Calculated properties

With HSE06, we obtain for a substitutional In impurity at the Al site in sapphire (Al₂O₃) (ground-state structure at each charge state q) (remark: not checked against measurements) a relaxation volume in charge state 0 of 10.2 Å^3, a slope of the defect formation energy versus biaxial strain in the (001) plane (tensile positive) for charge state 0 of -288 meV/% and a slope of defect formation energy vs. axial tensile strain, uniaxial stress in the [100] direction, q = 0 of -101 meV/%.
Calculations on monoclinic (P21/c) ZrO₂ with Al on 12.5% of the cation sites and compensating vacancies on 3.12% of the O sites, with the dopants clustered on neighbouring sites (relaxed lattice, Zr₂₈Al₄O₆₂ simulation cell) with r2SCAN+rVV10 yield a mean static k value at fixed strain of 18.8, a minimum principal static dielectric constant (clamped, constant strain) of 16.3, an intermediate principal component of the static permittivity tensor (clamped) of 18.6 and a highest principal static relative permittivity at constant strain of 21.5.
With r2SCAN+rVV10//rev-vdW-DF2, we obtain for NH₃* + Br* → NH₂* + HBr* on ScSi(010) (axes c < a < b) with mixed Sc/Si termination (remark: not checked against measurements) a surface reaction energy ΔE, each adsorbate in its own cell of 2.02 eV.
With RPBE//r2SCAN+rVV10, we obtain for the etch step (*NH)3SiF + HF(g) + NH3(g) → (*NH)2SiF2 + *NH2 + NH3(g) (HF breaking the Si-N back bond, with NH3 as the proton's relay; NH in place of three of the site's O neighbours) on α-cristobalite SiO2(101) with 4.9 single silanols per nm² (1.63 nm² cell) (remark: not checked against measurements; a proton is already shared or passed in the adsorbed state) a ΔEco-ads of the two molecules prior to reaction (negative means binding) of -0.91 eV.